Calculated properties

Au6 Ca1 In1 (space group Pm-3), Mössbauer signal from 197Au nuclei by r²SCAN -> Au Mössbauer ΔE_Q -2.93 mm/s, zz component of the Au electric-field-gradient tensor in its principal axis system -26.8 ×10²¹ V/m², EFG asymmetry parameter η at the Au site 0.44